Simulation summary

CuNi3O4 (space group I4/mmm) / r²SCAN+U / site magnetic moment (max.) 1.66 μ_B / J_s 0.00 T / abs((N_↑ − N_↓)/(N_↑ + N_↓)) at E_F 0.00 %
AgTeO₃ (space group R3, #146) / r²SCANh / volume per atom 14.4 Å³ per atom
Mg3Fe2CuGe3 (space group P4/nmm) / r2SCAN / mass per unit volume 5.33 g/cm³ / crystal binding energy relative to isolated atoms 3.50 eV atom⁻¹ / electronic density of states at the Fermi level N(E_F) 0.368 per eV per atom
AlMo3O6 (space group P63/m) / r2SCAN / magnetic moment 0.00 μB/atom
PdHfSe₃ (space group P3̄m1, #164), treated as non-magnetic / r²SCAN+rVV10 / E_f -0.94 eV atom⁻¹
MgHg7Te8 (space group P-4m2) / r²SCAN+rVV10 / elastic shear modulus 13 GPa / elastic modulus 36 GPa
MnRu2Se5 (space group P21) / r2SCAN / E_f -0.58 eV atom⁻¹
Fe₂AlO₄ (space group C2/c, #15) / r²SCAN+U / mass per unit volume 4.67 g/cm³ / E_compound − E_competing phases 18 meV per atom
Ti₄MnInGaAl (space group Pmmm, #47) / r2SCAN / E_f -0.32 eV atom⁻¹
Al₂GeSb₂ (space group P4̄2m, #111) / r²SCAN+rVV10 / E_f -0.16 eV atom⁻¹
Sm₆Co₂Ga (space group Immm, #71) / r2SCAN (remark: 4f moments left out) / magnetic moment 0.00 μB/atom
Sc₂RhIr₄AlB₂ (space group P4/mbm, #127) / r2SCAN / computed bandgap 0.00 eV